Simulation summary

When WRuO4(010) surface (Cmmm, no. 65) (10.3 Å film) is calculated with DFT-PBEsol, the WF is 5.23 eV.

When rock salt ScN(001) surface (15.7 Å film) is calculated with AM05, the WF is 3.57 eV.

We ran DFT-PBE on HfTiSi4(010) surface (Amm2, no. 38) (3.6 Å film) and found that its WF is 4.51 eV.

We ran DFT-PBE on PtPdSi2(010) surface (Pmc2_1, no. 26) (18.2 Å film) and found that its WF is 4.75 eV.

We ran DFT-PBE on the (010) surface of W2C (Pbcn) (12.1 Å film) and found that its WF is 4.35 eV. As measured, W2C (phase not stated) has a work function of 4.58 eV (Richardson value, A = 190 A/cm2K2, thermionic emission).

We ran DFT (LDA) on TiP(11-20) surface (P6_3/mmc, no. 194) (5.2 Å film) and found that its WF is 4.61 eV.

We ran DFT (LDA) on CsCl-type LaHg(110) surface (Pm-3m, no. 221) (8.3 Å film) and found that its WF is 3.47 eV.

When CuSnAs2(110) surface (I-42d, no. 122) (8.2 Å film) is calculated with rev-vdW-DF2, the WF is 4.95 eV.

We ran DFT-PBEsol on rock salt ZrC(001) surface (Fm-3m, no. 225) (9.3 Å film) and found that its WF is 3.99 eV. Experimentally, ZrC (Fm-3m) has a work function of 3.8 eV.

We ran DFT-PBE on Rh2GeSi(100) surface (Pmn2_1, no. 31) (4.8 Å film) and found that its WF is 4.76 eV.

We ran DFT-PBEsol on an indium substitutional on germanium (InGe) in a sheet of GeSb2Te4 (1 in 4) and found that its WF is 4.50 eV.

We ran DFT-r2SCAN on the (110) surface of RuNiAl3 (I4mm) (6.5 Å film) and found that its WF is 4.68 eV.

We ran DFT-r2SCAN on the (110) surface of TiAu4 (I4/m) (9.1 Å film) and found that its WF is 4.92 eV.

When a slab cut parallel to the (110) plane of MnGa (about 9 Å thick ({100} on the underlying cubic axes)) is calculated with revPBE, the WF is 4.33 eV.

When a slab cut parallel to the (110) plane of AgSe (about 10 Å thick, with S for the outermost Se) is calculated with DFT-PBE, the WF is 5.87 eV.

We ran DFT (LDA) on a sheet of TiS2 (P-3m1) (3 layers) and found that its WF is 5.95 eV.